Computed values

## freestanding HfO2 membrane with (-101) faces and 16 cation layers, derived from the monoclinic P21/c polymorph, clean slab
one-shot HSE06 on r2SCAN+rVV10 orbitals and geometries results
remark: this method missed its lab check; the k-mesh can miss a band edge
ionisation energy (from the bulk band edge, mean of both faces): 7.72 eV

## isolated slab with 6 metal-atom layers built from bulk P42/nmc ZrO2 in the (110) orientation, Miller indices referred to a 3.6 × 3.6 × 5.2 Å cell, 1 HF adsorbed per 26 Å² surface cell on each side
r2SCAN+rVV10 results
remark: not checked against measurements; it may have no barrier to the lower form; sensitive to the arrangement of H; only metastable; the k-mesh can miss a band edge
ionisation energy (mean of both faces): 7.73 eV
electron affinity (mean of both faces): 3.41 eV
theoretical band gap (counting any surface states): 4.32 eV

## freestanding Hf0.5Zr0.5O2 membrane with (011) faces and 7 cation layers, derived from the monoclinic P21/c polymorph, Hf and Zr alternating from plane to plane, clean and uncapped
one-shot HSE06 on r2SCAN+rVV10 orbitals and geometries results
remark: this method missed its lab check; the k-mesh can miss a band edge
ionisation energy (from the bulk band edge, face with the higher vacuum level): 7.46 eV
ionisation energy (from the bulk band edge, face with the lower vacuum level): 7.06 eV